When monoclinic HfTiS4 (space group Pc, monoclinic) is calculated with MACE-MPA-0 (machine-learned potential), the formation energy is -1.3 eV per atom.
We ran PET-OMat-S (machine-learned potential) on orthorhombic Ta2NbWMo2 (space group Cmm2, orthorhombic) and found that its formation energy is -0.1 eV per atom.
When Ta3Nb3CN2 (space group P3) is calculated with PET-MAD-S 1.6 (machine-learned potential), the formation energy is -0.9 eV per atom.
We ran DFT (PBEsol) on tetragonal Y2TiAlN4 (space group P-42m, tetragonal) and found that its formation energy is -1.4 eV per atom.
When orthorhombic Y3Ag2AuMg3 (space group Amm2, orthorhombic) is calculated with DFT (PBEsol), the formation energy is -0.2 eV per atom.
We ran r2SCAN+rVV10 on MgHg2Te3 (space group I-4m2) (remark: doubtful: it includes the strain energy of another functional's geometry) and found that its formation energy is -0.4 eV per atom.
We ran PBE+D3 on SnSi2S5O (space group P1) and found that its formation energy is -0.9 eV per atom.
When orthorhombic Ba2Si3Ge (space group Imm2, orthorhombic) is calculated with optB88-vdW (remark: doubtful: it includes the strain energy of another functional's geometry), the formation energy is -0.4 eV per atom.
When trigonal HfSeTe (space group P3m1, trigonal) is calculated with MACE-MPA-0 (machine-learned potential) (remark: doubtful: it includes the strain energy of another functional's geometry), the formation energy is -1.1 eV per atom.
We ran PET-OMAD-S (machine-learned potential) on hexagonal Nb4C2PS (space group P-6m2, hexagonal) and found that its formation energy is -0.9 eV per atom.
When monoclinic AlInGa2Sb3As (space group Pm, monoclinic) is calculated with DFT (PBEsol), the formation energy is -0.1 eV per atom.
When monoclinic RuRhO4 (space group P2_1/c, monoclinic) is calculated with SevenNet-l3i5 (machine-learned potential), the formation energy is -0.9 eV per atom.
When orthorhombic Cs3V2CrF12 (space group Amm2, orthorhombic) is calculated with DFT (PBEsol), the formation energy is -2.9 eV per atom.
We ran MS2 on monoclinic ScInN2 (space group Cm, monoclinic) (remark: doubtful: it includes the strain energy of another functional's geometry) and found that its formation energy is -0.9 eV per atom.
When HfTiZr2O8 (space group P1) is calculated with DFT-LDA, the formation energy is -3.8 eV per atom.
We ran PW91 on hexagonal WMoSe2Te2 (space group P-6m2, hexagonal) (remark: doubtful: it includes the strain energy of another functional's geometry) and found that its formation energy is -0.4 eV per atom.